ScZr$_4$Cl$_5$ in P$\bar{1}$; r2SCAN+D4; volume: 23 Å³/atom